With PBEsol, we obtain for WC-type TaN a formation energy per atom of -1.36 eV atom⁻¹. When TaN (phase not stated) is measured, the formation enthalpy is -252.3 kJ/mol (298 K). Calculations on Sn<sub>3</sub>Ag<sub>5</sub>Co<sub>4</sub> (P3m1) with PBE (remark: doubtful: it includes the strain energy of another functional's geometry) yield a formation energy per atom of 0.28 eV atom⁻¹. With LDA, we obtain for GaBAs<sub>2</sub> (R3m) (remark: doubtful: it includes the strain energy of another functional's geometry) a formation energy per atom of 0.04 eV atom⁻¹. With r²SCAN, we obtain for MoW<sub>2</sub>Ge<sub>2</sub>Si<sub>4</sub> (Imm2) (remark: doubtful: it includes the strain energy of another functional's geometry) a formation energy per atom of -0.20 eV atom⁻¹. Calculations on Ru2PAs (Pmc21) with SevenNet-l3i5 (machine-learned potential) yield a formation energy per atom of -0.40 eV atom⁻¹. Calculations on a 2D form of vulcanite (CuTe) (Pmmn) (number of layers: 1) with MACE-MPA-0 (machine-learned potential) (remark: doubtful: it includes the strain energy of another functional's geometry) yield a formation energy per atom of -0.07 eV atom⁻¹. With PBE, we obtain for ZrNbC2 (R-3m) a formation energy per atom of -0.82 eV atom⁻¹. With LDA, we obtain for ScInLa<sub>2</sub>O<sub>6</sub> (R3) (remark: doubtful: it includes the strain energy of another functional's geometry) a formation energy per atom of -3.35 eV atom⁻¹. Calculations on SrB<sub>6</sub> (Pm-3m) with LDA (remark: doubtful: it includes the strain energy of another functional's geometry) yield a formation energy per atom of -0.46 eV atom⁻¹. When SrB6 (Pm-3m) is measured, the formation enthalpy is -50.4 kcal/mol (298 K). With SCAN, we obtain for a sheet of BiI3 (remark: doubtful: it includes the strain energy of another functional's geometry) a formation energy per atom of -0.62 eV atom⁻¹. Calculations on cubic PdSe<sub>2</sub> with r²SCAN (remark: doubtful: it includes the strain energy of another functional's geometry) yield a formation energy per atom of -0.29 eV atom⁻¹. With PBE, we obtain for Ge3CSi12 (R3) a formation energy per atom of 0.25 eV atom⁻¹. Calculations on In2S3 (Imm2) with PET-OMAD-S (machine-learned potential) yield a formation energy per atom of -0.53 eV atom⁻¹. Experimentally, In2S3 (I41/amd) has a formation enthalpy of -355.8 kJ/mol (298 K). With PBE, we obtain for In<sub>4</sub>PSb<sub>2</sub>As (Pm) a formation energy per atom of -0.16 eV atom⁻¹. Calculations on L12 LaTl3 (Pm-3m) with SevenNet-0 (machine-learned potential) yield a formation energy per atom of -0.37 eV atom⁻¹. As measured, it has a formation enthalpy of -43.27 kcal/mol (AuCu3 type, 298 K, DTA). With PBE, we obtain for ZnGePAs (R3m) a formation energy per atom of -0.07 eV atom⁻¹. With PET-MAD-S 1.6 (machine-learned potential), we obtain for TiBeCTe (R3m) a formation energy per atom of 0.22 eV atom⁻¹. With PBE+D3(BJ), we obtain for a 2D form of ReMo<sub>2</sub>S<sub>5</sub>Se (Cm) (number of layers: 1) a formation energy per atom of -0.65 eV atom⁻¹. Calculations on WIr3O8 (R-3) with revPBE (remark: doubtful: it includes the strain energy of another functional's geometry) yield a formation energy per atom of -0.82 eV atom⁻¹. Calculations on Pd<sub>2</sub>La<sub>3</sub> (R-3) with rSCAN (remark: doubtful: it includes the strain energy of another functional's geometry) yield a formation energy per atom of -0.68 eV atom⁻¹. Calculations on CdMg<sub>2</sub>O<sub>3</sub> (P2<sub>1</sub>/m) with PBEsol yield a formation energy per atom of -2.15 eV atom⁻¹. With SevenNet-l3i5 (machine-learned potential), we obtain for Hf<sub>2</sub>SiGeO<sub>8</sub> (C222) a formation energy per atom of -2.68 eV atom⁻¹. With PET-OMat-S (machine-learned potential), we obtain for Cu<sub>3</sub>Pd<sub>2</sub> (R-3m) a formation energy per atom of -0.03 eV atom⁻¹. Calculations on SnNiSb<sub>2</sub> (R3m) with PBEsol yield a formation energy per atom of 0.11 eV atom⁻¹.